Mg2Pd3Pt (Cmmm); DFT (r2SCAN) (remark: metallic, and in good metals electrons carry most of the heat); bulk/shear modulus ratio: 2.75; speed of longitudinal sound waves: 4.51 km/s; S-wave velocity VS: 2.23 km/s; average sound speed v_avg: 2.51 km/s; Debye temperature TD: 300 K; lower limit of lattice thermal conductivity: 0.81 W m-1 K-1
Ag3(AsF6)F6 (No. 2); DFT (r2SCAN); bulk/shear modulus ratio: 2.07; speed of longitudinal sound waves: 2.80 km/s; S-wave velocity VS: 1.52 km/s; average sound speed v_avg: 1.69 km/s; Debye temperature TD: 208 K; lower limit of lattice thermal conductivity: 0.56 W m-1 K-1
La2Ag3InGa4 (No. 115); DFT (r2SCAN) (remark: metallic, and in good metals electrons carry most of the heat); bulk/shear modulus ratio: 2.19; speed of longitudinal sound waves: 4.09 km/s; S-wave velocity VS: 2.18 km/s; average sound speed v_avg: 2.43 km/s; Debye temperature TD: 260 K; lower limit of lattice thermal conductivity: 0.61 W m-1 K-1
CaSiN2 (Pna21); DFT (r2SCAN); bulk/shear modulus ratio: 2.00; speed of longitudinal sound waves: 8.59 km/s; S-wave velocity VS: 4.70 km/s; average sound speed v_avg: 5.24 km/s; Debye temperature TD: 675 K; lower limit of lattice thermal conductivity: 1.9 W m-1 K-1
Ba6RhPt2 (No. 58); DFT (r2SCAN) (remark: metallic, and in good metals electrons carry most of the heat); bulk/shear modulus ratio: 2.24; speed of longitudinal sound waves: 2.41 km/s; S-wave velocity VS: 1.28 km/s; average sound speed v_avg: 1.43 km/s; Debye temperature TD: 121 K; lower limit of lattice thermal conductivity: 0.22 W m-1 K-1
BaSr2RhO5 (No. 71); DFT (r2SCAN); bulk/shear modulus ratio: 1.94; speed of longitudinal sound waves: 5.74 km/s; S-wave velocity VS: 3.17 km/s; average sound speed v_avg: 3.54 km/s; Debye temperature TD: 426 K; lower limit of lattice thermal conductivity: 1.1 W m-1 K-1
Li3CuB3O7 (P-1); DFT (r2SCAN); bulk/shear modulus ratio: 1.87; speed of longitudinal sound waves: 6.14 km/s; S-wave velocity VS: 3.43 km/s; average sound speed v_avg: 3.82 km/s; Debye temperature TD: 534 K; lower limit of lattice thermal conductivity: 1.6 W m-1 K-1
PSeS3 (P21/c); r2SCAN+rVV10; bulk/shear modulus ratio: 2.56; speed of longitudinal sound waves: 2.88 km/s; S-wave velocity VS: 1.46 km/s; average sound speed v_avg: 1.64 km/s; Debye temperature TD: 165 K; lower limit of lattice thermal conductivity: 0.37 W m-1 K-1
MgGa2Al6 (No. 12); DFT (r2SCAN) (remark: metallic, and in good metals electrons carry most of the heat); bulk/shear modulus ratio: 2.68; speed of longitudinal sound waves: 5.63 km/s; S-wave velocity VS: 2.81 km/s; average sound speed v_avg: 3.15 km/s; Debye temperature TD: 367 K; lower limit of lattice thermal conductivity: 0.96 W m-1 K-1
Sr3Al2VO9 (No. 164); DFT (r2SCAN) (remark: metallic, and in good metals electrons carry most of the heat); bulk/shear modulus ratio: 1.63; speed of longitudinal sound waves: 7.98 km/s; S-wave velocity VS: 4.64 km/s; average sound speed v_avg: 5.15 km/s; Debye temperature TD: 690 K; lower limit of lattice thermal conductivity: 1.9 W m-1 K-1
HfSiS (No. 129); DFT (r2SCAN) (remark: metallic, and in good metals electrons carry most of the heat); bulk/shear modulus ratio: 1.41; speed of longitudinal sound waves: 5.85 km/s; S-wave velocity VS: 3.53 km/s; average sound speed v_avg: 3.90 km/s; Debye temperature TD: 455 K; lower limit of lattice thermal conductivity: 1.1 W m-1 K-1
Mn2(SO4)3 (No. 148); r2SCAN+U; bulk/shear modulus ratio: 1.29; speed of longitudinal sound waves: 5.42 km/s; S-wave velocity VS: 3.35 km/s; average sound speed v_avg: 3.70 km/s; Debye temperature TD: 470 K; lower limit of lattice thermal conductivity: 1.2 W m-1 K-1